| Formula | Symmetry | Theory | Result |
|---|---|---|---|
| C6H12N2O2S | P-1 | r2SCAN+rVV10 | electron density of states mass 1.8 m_e; effective density of conduction states at 300 K 6.3e+19 per cm³; distance to the next conduction band 0.29 eV; hole mass 10 m_e; hole density of states mass 7.0 m_e; effective density of valence states at 300 K 4.7e+20 per cm³ |
| Cd3NpO6 | R-3 | DFT (r2SCAN) | electron density of states mass 16 m_e; effective density of conduction states at 300 K 1.7e+21 per cm³; distance to the next conduction band of its spin 0.00 eV; distance to the conduction bottom of the other spin 0.04 eV; hole density of states mass 24 m_e; effective density of valence states at 300 K 2.9e+21 per cm³ |
| Ca10(AsO4)6(CO3) | P1 | DFT (r2SCAN) | electron density of states mass 0.51 m_e; effective density of conduction states at 300 K 9.1e+18 per cm³; distance to the next conduction band 1.37 eV; hole density of states mass 18 m_e; effective density of valence states at 300 K 1.9e+21 per cm³; distance to the next valence band 0.39 eV |
| tetragonal AgCl₄Cu₃ | I4̄2m | DFT (r2SCAN) | electron density of states mass 0.28 m_e; effective density of conduction states at 300 K 3.7e+18 per cm³; distance to the next conduction band 2.88 eV; hole mass 2.1 m_e; hole density of states mass 3.9 m_e; effective density of valence states at 300 K 2e+20 per cm³ |